First-principles data

| crystal | symmetry | system | method | remark | result |
|---|---|---|---|---|---|
| MnFe₂F₈ | No. 121 | - | CHGNet 0.3.0 (machine-learned potential) | not the ground state | atomic volume 11.9 A^3/atom |
| rutile SnO₂ | No. 136 | Si-for-O substitution, 1 in 16 | r²SCAN | - | substitution energy 6.88 eV |
| TiWN (110) surface | No. 109 | 8.9 Å film | r²SCAN | - | work function φ 3.55 eV |
| ordered CdS₀.₂₅Se₀.₇₅ | No. 156 | Ag-for-Cd substitution (site 3 of 8), 1 in 24 | HSE | doubtful | net spin magnetisation per cell 0.000 Bohr magnetons; max. atomic spin moment m_s 0.000 Bohr magnetons |
| ordered Mg₀.₅Cd₀.₅Te₀.₅S₀.₅ | No. 8 | - | GLLB-SC | doubtful | orientationally averaged effective hole mass (harmonic average) 0.664 m_e |
| V₃S₂ | - | Ti-for-vanadium substitution (13-fold site) in a sheet, 16.7% Ti | GGA-PBEsol | - | electronic density of states near the Fermi level (within about 0.4 eV) 0.683 states/eV per atom |
| TaCu₂Al (110) surface | No. 99 | 9.9 Å film | r²SCAN-L | doubtful: it includes the strain energy of another functional's geometry | specific surface energy 1.93 J/m² |
| PbCdSeTe | No. 160 | neutral Se-on-Pb antisite defect, 28-atom cell | GGA-PBEsol | - | average outward breathing displacement of the defect's nearest neighbours -0.013 Å; displacement d_max of the most displaced host atom 0.209 Å |
| CrF5 | Pbcm | O substituting for F (site 3 of 4), 1 in 20 | HSE | doubtful | computed largest energy gap near the Fermi level 2.964 eV |
| LiHZnCO4 | Pmn21 | - | HSE | - | computed largest energy gap near the Fermi level 5.819 eV; computed energy of the lowest unoccupied state relative to the highest occupied state 5.819 eV |
| WRu5 | - | (10-10) film, about 8 Å thick ({11-20} on the underlying hexagonal axes) | HSE | - | work function φ 4.32 eV |
| Y₆RhZn₅ (010) surface | No. 65 | 14.8 Å film | HISS | doubtful: it includes the strain energy of another functional's geometry | specific surface energy 1.23 J/m² |
| Co₂Pd₂Ni (110) surface | No. 107 | 7.4 Å film | HSE | doubtful: it includes the strain energy of another functional's geometry | specific surface energy 1.25 J/m² |
| WIrRh₃Ni₃ | No. 115 | - | r²SCAN | - | electronic density of states near the Fermi level (within about 0.4 eV) 1.026 states/eV per atom; degree of spin polarisation around E_F -23.10 %; max. atomic spin moment m_s 0.733 Bohr magnetons |
| orthorhombic MoB (100) surface | - | 4.7 Å film | HSE | - | electronic density of states near the Fermi level (within about 0.2 eV) 0.562 states/eV per atom |
| KNaPdSe₂ (110) surface | No. 36 | 10.7 Å film | GGA-PBEsol | - | avg. NN distance r_NN 2.677 Å; film thickness measured between the outermost atomic centers 9.777 Å; minimum atomic pair distance r_min 2.356 Å |
| ZrTaN3 | Pnma | Ru substituting for Ta, 1 in 8 | PET-OMat-S+D3(BJ) (machine-learned potential) | - | substitution energy 5.04 eV |
| TaMo₂WSe₈ | No. 25 | - | rev-vdW-DF2 | - | atomic volume 20.8 A^3/atom |
| Pt₅Cu (110) surface | No. 123 | 3.9 Å film | GGA-PBEsol | doubtful | electronic density of states near the Fermi level (within about 0.2 eV) 1.541 states/eV per atom |
| CsCrTe₂ | No. 160 | neutral Te-site vacancy (site 1 of 2), 28-atom cell | MVS | - | computed largest energy gap near the Fermi level 0.276 eV; computed energy of the lowest unoccupied state relative to the highest occupied state 0.000 eV |
| Pb₃Te₂Br₂ | No. 2 | - | evGW@r²SCAN | - | computed bandgap energy 1.68 eV |
| wolframite-type FeMoO₄ (001) surface | No. 13 | 9.8 Å film | PET-OMat-S (machine-learned potential) | - | specific surface energy 0.63 J/m² |
| Mg₉AlPd₄Cu₂ | No. 1 | close pair | HSE | - | electronic density of states near the Fermi level (within about 0.4 eV) 0.283 states/eV per atom |
| ordered In₀.₅Ga₀.₅N | No. 9 | neutral In-site vacancy (site 1 of 2), 32-atom cell | r²SCAN+D3(BJ) | - | net spin magnetisation per cell 3 Bohr magnetons; max. atomic spin moment m_s 0.663 Bohr magnetons |